Calculated properties

According to DFT (r2SCAN), V2CoRhGe2 in Pm has a distance to the next valence band of 0.01 eV. At the r²SCAN+rVV10 level, sodium tribromide (NaBr3) in Pnma, No. 62 shows a distance to the next valence band of 0.00 eV. According to DFT (r2SCAN), Br1 F6 P1 Pb1 in P1, No. 1 has a distance to the next valence band of 0.35 eV. At the DFT (r2SCAN) level, Li2 Sc1 Se4 Y1 in P2/m, No. 10 shows a distance to the next valence band of 0.00 eV.